Calculations on the dilute limit of Si doping in cubic Zn₃Hf₃N in Fd3̄m with r²SCAN (remark: it replaces Zn; with a chemical potential of -0.34 eV for the replaced atom) yield a dissolution energy from the elemental solute of -0.66 eV.
Calculations on the dilute limit of Ga doping in Pt with r²SCAN (remark: it replaces Pt) yield a dissolution energy from the elemental solute of -1.81 eV, a ΔH_soln (at solute saturation) of 0.11 eV, a solute-induced volume change of -1.3 Å³ per solute atom and a strongest solute–vacancy binding energy among neighboring sites of 0.07 eV.
With r²SCAN, we obtain for the dilute limit of In doping in orthorhombic Ga₃Hf₂ in Fdd2 (remark: it replaces Ga; with a chemical potential of -0.39 eV for the replaced atom) a dissolution energy from the elemental solute of 0.49 eV.
Calculations on the dilute limit of As doping in rhombohedral Ti₅Si in R32 with r²SCAN (remark: it replaces Si; with a chemical potential of -2.14 eV for the replaced atom) yield a dissolution energy from the elemental solute of -2.41 eV.
With r²SCAN, we obtain for dilute Nb incorporated on the Ru sublattice in tetragonal RuO₂ in P4₂/mnm (remark: with a chemical potential of -1.38 eV for the replaced atom) a dissolution energy from the elemental solute of -6.74 eV.
Calculations on the dilute limit of Sb doping in D019 PtCo₃ with r²SCAN (remark: it replaces Pt; with a chemical potential of -0.47 eV for the replaced atom) yield a dissolution energy from the elemental solute of 0.76 eV.
With r²SCAN, we obtain for the dilute limit of Co doping in cubic Al₇Cu₁₆Tm₆ in Fm3̄m (remark: it replaces Cu; with a chemical potential of -0.22 eV for the replaced atom) a dissolution energy from the elemental solute of 0.05 eV.
With r²SCAN, we obtain for a dilute As solute in Ta2Ge in Pnma (remark: it replaces Ge; with a chemical potential of -0.87 eV for the replaced atom) a dissolution energy from the elemental solute of -0.91 eV.
With r²SCAN, we obtain for the dilute limit of Cu doping in cubic Al₃Mn₂ in P4₁32 (remark: it replaces Al; with a chemical potential of -0.16 eV for the replaced atom) a dissolution energy from the elemental solute of -0.18 eV.
Calculations on the dilute limit of Ni doping in orthorhombic AuSr₂N in Cmcm with r²SCAN (remark: it replaces Au; with a chemical potential of -0.93 eV for the replaced atom) yield a dissolution energy from the elemental solute of 1.38 eV.
With r²SCAN, we obtain for a dilute W solute in UAu2 in P6/mmm (remark: it replaces U; with a chemical potential of -1.07 eV for the replaced atom) a dissolution energy from the elemental solute of 2.17 eV.
Calculations on the dilute limit of Cu doping in cubic BiAuCa in F4̄3m with r2SCAN+rVV10 (remark: it replaces Au; with a chemical potential of -0.51 eV for the replaced atom) yield a dissolution energy from the elemental solute of 0.27 eV.
With r²SCAN, we obtain for a dilute Al solute in antiperovskite Mn4N in Pm-3m (remark: it replaces Mn; with a chemical potential of -0.04 eV for the replaced atom) a dissolution energy from the elemental solute of -0.44 eV.
Calculations on the dilute limit of Au doping in tetragonal Ta₂Si in I4/mcm with r²SCAN (remark: it replaces Si; with a chemical potential of -1.64 eV for the replaced atom) yield a dissolution energy from the elemental solute of 0.54 eV.
With r²SCAN, we obtain for the dilute limit of In doping in WC-type WN (remark: it replaces W; with a chemical potential of 0.0 eV for the replaced atom) a dissolution energy from the elemental solute of 1.34 eV.
Calculations on the dilute limit of Sc doping in cubic Mn in I4̄3m with r²SCAN (remark: it replaces Mn) yield a dissolution energy from the elemental solute of -0.59 eV, a solute-induced volume change of 6.9 Å³ per solute atom and a solute magnetic moment of 0.3 μB.